Computed values

formula & case & method & shortest bond length of Al at its most favorable position at the domain wall [angstrom] & AIM charge of Al (Bader partitioning) at its optimal site at the domain wall [e] & minimum Al bond length in the lower-energy domain [angstrom] & Bader charge on Al in the energetically favoured domain [e] \\
\hline
Al-doped Pca21 HfO$_2$ (Al_Hf + V_O pair at a head-to-tail 90° DW, wall plane (011)) & a twin that exchanges b and c, by the operation (a,c,b), charge +1, defect at (0.5, 0, 0.5) and (0.25, -0.25, 0.75) of the non-polar parent's cell, 3-fold O site, one defect per 74 Å² of wall & r2SCAN+rVV10 & 1.84 & 2.59 & 1.83 & 2.59 \\